Computed values

With DFT-HSE06, we obtain for a near-interface V_Ge for HfO₂/SiO₂ on Si₀.₇₅Ge₀.₂₅(001) with the in-plane lattice constant of Si (site 7.3 Å inside Si₀.₇₅Ge₀.₂₅ from interface 4, where the lower (001) face of Si₀.₇₅Ge₀.₂₅ meets SiO₂, with 1 Ge and 3 Si nearest neighbours) (remark: one site in one model; the defect moves or rebonds away from this site; not converged with the cell's size; this method missed its lab check; includes rebonding) a vertical charge transition level above the Si₀.₇₅Ge₀.₂₅ VBM (charge -1 → -2) of 0.78 eV, an E_relax after vertical transition (-1 → -2) of 0.19 eV, a vertical charge transition level above the Si₀.₇₅Ge₀.₂₅ VBM (charge -2 → -1) of 0.43 eV, an E_relax after vertical transition (-2 → -1) of 0.16 eV and a mass-weighted distortion ΔQ (-1/-2) of 3.2 amu^½ Å.